{"formula": "Cr₃C₂", "sg": "Cmcm, No. 63", "case": "vanadium at the Cr position (site 1 of 2), 1-in-18 replacement", "xc": "r²SCAN", "substitution energy E_sub [eV]": -0.91}
{"formula": "Mo₂Sn₂S₇Te", "sg": "Cm, No. 8", "case": "Nb at the Mo position, 1-in-6 replacement", "xc": "PET-OMat-S (machine-learned potential)", "substitution energy E_sub [eV]": -0.80}
{"formula": "Ga₄AuSr₂Ge₃", "sg": "P4̄m2, No. 115", "case": "Hg at the Au position, 1-in-4 replacement", "xc": "r²SCAN", "substitution energy E_sub [eV]": 0.67}
{"formula": "rhombohedral BiAlO3", "sg": "R3c", "case": "Rh substituting for Bi, 1 in 8", "xc": "PET-OMat-S (machine-learned potential)", "substitution energy E_sub [eV]": 2.75}
{"formula": "NiPtZr₂Ge₄", "sg": "Pm, No. 6", "case": "Sb at the Ge position (next to 2 Ni and 1 Pt), 1-in-16 replacement", "xc": "PET-OMAD-S (machine-learned potential)", "substitution energy E_sub [eV]": 0.30}
{"formula": "SnGa₃Zn₄La₂", "sg": "C222, No. 21", "case": "Zr at the La position, 1-in-6 replacement", "xc": "SevenNet-l3i5 (machine-learned potential)", "substitution energy E_sub [eV]": 1.80}
{"formula": "Al₇Ti₆", "sg": "R3̄m, No. 166", "case": "Ge at the Al position (6-fold site), 1-in-28 replacement", "xc": "MACE-MPA-0 (machine-learned potential)", "substitution energy E_sub [eV]": 0.26}
{"formula": "Mn₂LaSiN", "sg": "Cmcm, No. 63", "case": "Bi at the Mn position, 1-in-12 replacement", "xc": "r²SCAN", "remark": "not the ground state; doubtful: it includes the strain energy of another functional's geometry", "substitution energy E_sub [eV]": 2.03}
{"formula": "Sb4STe5", "case": "Bi substituting for Te (site 3 of 3) in a sheet, 1 in 10", "xc": "LDA", "remark": "doubtful: it includes the strain energy of another functional's geometry", "substitution energy E_sub [eV]": 1.19}
{"formula": "In2BNP2", "sg": "P3m1", "case": "Ge substituting for B, 1 in 4", "xc": "optB88-vdW", "remark": "doubtful: it includes the strain energy of another functional's geometry", "substitution energy E_sub [eV]": 0.21}
{"formula": "CsCl-type CoSi", "sg": "Pm-3m", "case": "Sn substituting for Co, 1 in 16", "xc": "r²SCAN", "remark": "doubtful: the cells may differ in a second way, such as a distortion that only some of them made, so their differences needn't come from the stated change", "substitution energy E_sub [eV]": 3.26}
{"formula": "B2 RhAl", "sg": "Pm-3m", "case": "Pb substituting for Rh, 1 in 16", "xc": "HSE", "substitution energy E_sub [eV]": 6.79}
{"formula": "NiTeO", "sg": "P4/nmm", "case": "Al substituting for Ni, 1 in 8", "xc": "GGA-PBEsol", "substitution energy E_sub [eV]": -3.85}
{"formula": "FeSi", "sg": "Pm-3m", "case": "Sb substituting for Fe, 1 in 16", "xc": "LDA", "remark": "doubtful: it includes the strain energy of another functional's geometry", "substitution energy E_sub [eV]": 8.11}
{"formula": "Ga₆PAs₅", "sg": "P31m, No. 157", "case": "S at the As position (site 2 of 2), 1-in-15 replacement", "xc": "r²SCAN+D3(BJ)-ATM", "remark": "doubtful", "substitution energy E_sub [eV]": 0.34}
{"formula": "Pt3Se4", "sg": "I41/amd", "case": "Sb substituting for Pt (6-fold site), 1 in 12", "xc": "r²SCAN", "remark": "doubtful: it includes the strain energy of another functional's geometry", "substitution energy E_sub [eV]": 1.19}
{"formula": "Ga₂In₄AsSb₅", "sg": "P3m1, No. 156", "case": "Sn at the In position (site 2 of 4), 1-in-12 replacement", "xc": "r²SCAN", "remark": "doubtful", "substitution energy E_sub [eV]": 0.74}
{"formula": "Zn₂Ag₂Ca", "sg": "I4/mmm, No. 139", "case": "Au at the Ag position, 1-in-10 replacement", "xc": "LDA", "remark": "doubtful: it includes the strain energy of another functional's geometry", "substitution energy E_sub [eV]": -0.62}
{"formula": "gahnite (Al₂ZnO₄)", "case": "Be at the Zn position, 1-in-8 replacement", "xc": "GGA-PBEsol", "substitution energy E_sub [eV]": -1.79}
{"formula": "Al₂CaO₄", "sg": "P2₁/m, No. 11", "case": "Hg at the Al position (site 2 of 2), 1-in-16 replacement", "xc": "GGA-PBEsol", "remark": "doubtful: two programs disagree under PBEsol", "substitution energy E_sub [eV]": 10.38}
{"formula": "Pt₇Rh₅", "sg": "C2/m, No. 12", "case": "Al at the Pt position (next to 6 Pt and 6 Rh), 1-in-21 replacement", "xc": "OFR2", "remark": "doubtful: it includes the strain energy of another functional's geometry", "substitution energy E_sub [eV]": -2.50}
{"formula": "GaFe", "sg": "R3̄m, No. 166", "case": "Cd at the Ga position (site 1 of 3), 1-in-13 replacement", "xc": "PET-OMat-S (machine-learned potential)", "substitution energy E_sub [eV]": 2.08}
{"formula": "InZrSb₂", "sg": "Amm2, No. 38", "case": "Y at the Zr position, 1-in-6 replacement", "xc": "LDA", "remark": "doubtful: it includes the strain energy of another functional's geometry", "substitution energy E_sub [eV]": -0.66}
{"formula": "Cd₂GeAs₄", "sg": "Pnma, No. 62", "case": "Cu at the Cd position, 1-in-8 replacement", "xc": "HSE", "remark": "doubtful: it includes the strain energy of another functional's geometry", "substitution energy E_sub [eV]": 0.83}